DFT results

DFT (r2SCAN) gives RbCoRhSe3 (P21/m) a mean Bader atomic volume of rubidium of 28.3 Å3, a mean Bader atomic volume of cobalt of 12.6 Å3, a mean Bader atomic volume of rhodium of 15.6 Å3 and a mean Bader atomic volume of selenium of 29.3 Å3. DFT (r2SCAN) gives AgRhF6 (P-1, triclinic) a mean Bader atomic volume of silver of 15.6 Å3, a mean Bader atomic volume of rhodium of 10.2 Å3 and a mean Bader atomic volume of fluorine of 13.6 Å3. DFT (r2SCAN) predicts that CaFe2Al9 (P6/mmm, hexagonal) has a mean Bader atomic volume of calcium of 15.9 Å3, a mean Bader atomic volume of iron of 33.6 Å3 and a mean Bader atomic volume of aluminum of 13.6 Å3. DFT (r2SCAN) predicts that Ag2ZrS3 (C2/m, monoclinic) has a mean Bader atomic volume of silver of 20.6 Å3, a mean Bader atomic volume of zirconium of 12.7 Å3 and a mean Bader atomic volume of sulfur of 25.4 Å3. DFT (r2SCAN) predicts that VAl (Pmma, orthorhombic) has a mean Bader atomic volume of vanadium of 13.8 Å3 and a mean Bader atomic volume of aluminum of 14.9 Å3. DFT (r2SCAN) predicts that Sc2PdZn16 (R3m) has a mean Bader atomic volume of scandium of 12.8 Å3, a mean Bader atomic volume of palladium of 18.8 Å3 and a mean Bader atomic volume of zinc of 14.9 Å3. DFT (r2SCAN) predicts that Na6PbO5 (I4mm, tetragonal) has a mean Bader atomic volume of sodium of 8.8 Å3, a mean Bader atomic volume of lead of 16.5 Å3 and a mean Bader atomic volume of oxygen of 19.0 Å3. r2SCAN+U+rVV10 predicts that NaMnCl4 (C2/c) has a mean Bader atomic volume of sodium of 9.0 Å3, a mean Bader atomic volume of manganese of 9.9 Å3 and a mean Bader atomic volume of chlorine of 30.3 Å3. DFT (r2SCAN) gives Cu2Au5Zn (I4/mmm, tetragonal) a mean Bader atomic volume of copper of 11.6 Å3, a mean Bader atomic volume of gold of 18.1 Å3 and a mean Bader atomic volume of zinc of 12.0 Å3. DFT (r2SCAN) gives chromium(III) selenide (Cr2Se3) (R-3c, rhombohedral) a mean Bader atomic volume of chromium of 10.8 Å3 and a mean Bader atomic volume of selenium of 26.2 Å3. r2SCAN+U gives BaMn2O4 (P21/m) a mean Bader atomic volume of barium of 25.2 Å3, a mean Bader atomic volume of manganese of 8.2 Å3 and a mean Bader atomic volume of oxygen of 14.0 Å3. DFT (r2SCAN) gives Li4MnU3Se8 (R-3m) a mean Bader atomic volume of lithium of 4.1 Å3, a mean Bader atomic volume of manganese of 13.4 Å3, a mean Bader atomic volume of uranium of 21.4 Å3 and a mean Bader atomic volume of selenium of 34.9 Å3. DFT (r2SCAN) predicts that LiPb2InO6 (R3, rhombohedral) has a mean Bader atomic volume of lithium of 3.3 Å3, a mean Bader atomic volume of lead of 14.4 Å3, a mean Bader atomic volume of indium of 11.9 Å3 and a mean Bader atomic volume of oxygen of 14.0 Å3. r2SCAN+rVV10 predicts that CsRb2AsCl6 (P21/c, monoclinic) has a mean Bader atomic volume of cesium of 38.6 Å3, a mean Bader atomic volume of rubidium of 28.6 Å3, a mean Bader atomic volume of arsenic of 14.0 Å3 and a mean Bader atomic volume of chlorine of 34.7 Å3. DFT (r2SCAN) gives Ta2CrFe (Cmcm, orthorhombic) a mean Bader atomic volume of tantalum of 15.9 Å3, a mean Bader atomic volume of chromium of 13.2 Å3 and a mean Bader atomic volume of iron of 14.3 Å3. DFT (r2SCAN) gives La6Ru2Pd (C2/m, monoclinic) a mean Bader atomic volume of lanthanum of 30.8 Å3, a mean Bader atomic volume of ruthenium of 32.3 Å3 and a mean Bader atomic volume of palladium of 34.0 Å3. r2SCAN+rVV10 gives CsTlRe2O8 (P-3m1, trigonal) a mean Bader atomic volume of cesium of 34.6 Å3, a mean Bader atomic volume of thallium of 31.0 Å3, a mean Bader atomic volume of rhenium of 12.4 Å3 and a mean Bader atomic volume of oxygen of 19.6 Å3. r2SCAN+rVV10 gives Y2InS (R3m, rhombohedral) a mean Bader atomic volume of yttrium of 17.7 Å3, a mean Bader atomic volume of indium of 38.5 Å3 and a mean Bader atomic volume of sulfur of 26.0 Å3. DFT (r2SCAN) gives KC2O2N5 (P-1, triclinic) a mean Bader atomic volume of potassium of 20.7 Å3, a mean Bader atomic volume of carbon of 7.6 Å3, a mean Bader atomic volume of oxygen of 15.6 Å3 and a mean Bader atomic volume of nitrogen of 12.1 Å3. r2SCAN+U predicts that NbV3O8 (Cm, monoclinic) has a mean Bader atomic volume of niobium of 9.3 Å3, a mean Bader atomic volume of vanadium of 7.6 Å3 and a mean Bader atomic volume of oxygen of 14.0 Å3. DFT (r2SCAN) predicts that PdPtZn (Cm, monoclinic) has a mean Bader atomic volume of palladium of 15.4 Å3, a mean Bader atomic volume of platinum of 17.5 Å3 and a mean Bader atomic volume of zinc of 10.4 Å3. r2SCAN+rVV10 predicts that Cs2LiTlBr6 (Fm-3m, cubic) has a mean Bader atomic volume of cesium of 38.2 Å3, a mean Bader atomic volume of lithium of 3.9 Å3, a mean Bader atomic volume of thallium of 18.9 Å3 and a mean Bader atomic volume of bromine of 37.6 Å3. DFT (r2SCAN) predicts that Y3S4 (I4/mmm, tetragonal) has a mean Bader atomic volume of yttrium of 14.7 Å3 and a mean Bader atomic volume of sulfur of 30.4 Å3. DFT (r2SCAN) gives Ba2Pt6AlSi (R-3m, rhombohedral) a mean Bader atomic volume of barium of 25.3 Å3, a mean Bader atomic volume of platinum of 24.4 Å3, a mean Bader atomic volume of aluminum of 6.4 Å3 and a mean Bader atomic volume of silicon of 9.8 Å3. r2SCAN+rVV10 gives Ba2TaSe2S2 (I4/mmm, tetragonal) a mean Bader atomic volume of barium of 26.5 Å3, a mean Bader atomic volume of tantalum of 12.8 Å3, a mean Bader atomic volume of selenium of 37.5 Å3 and a mean Bader atomic volume of sulfur of 24.0 Å3. DFT (r2SCAN) gives Hf2CrAl (P4/mmm, tetragonal) a mean Bader atomic volume of hafnium of 16.5 Å3, a mean Bader atomic volume of chromium of 17.4 Å3 and a mean Bader atomic volume of aluminum of 20.2 Å3. DFT (r2SCAN) gives Mg2ScS3 (P-3m1, trigonal) a mean Bader atomic volume of magnesium of 5.6 Å3, a mean Bader atomic volume of scandium of 11.1 Å3 and a mean Bader atomic volume of sulfur of 27.9 Å3. DFT (r2SCAN) predicts that HfNbP (Pnma) has a mean Bader atomic volume of hafnium of 14.7 Å3, a mean Bader atomic volume of niobium of 16.3 Å3 and a mean Bader atomic volume of phosphorus of 19.3 Å3. r2SCAN+rVV10 predicts that RbPaCl14 (P1, triclinic) has a mean Bader atomic volume of rubidium of 28.9 Å3, a mean Bader atomic volume of protactinium of 17.5 Å3 and a mean Bader atomic volume of chlorine of 29.6 Å3. DFT (r2SCAN) gives Ca3Zn2 (Immm, orthorhombic) a mean Bader atomic volume of calcium of 18.1 Å3 and a mean Bader atomic volume of zinc of 43.2 Å3. DFT (r2SCAN) predicts that Ni5Al3Ge2 (Cmcm) has a mean Bader atomic volume of nickel of 15.4 Å3, a mean Bader atomic volume of aluminum of 6.6 Å3 and a mean Bader atomic volume of germanium of 14.9 Å3. DFT (r2SCAN) predicts that RhSn4 (Ccce, orthorhombic) has a mean Bader atomic volume of rhodium of 20.1 Å3 and a mean Bader atomic volume of tin of 24.0 Å3.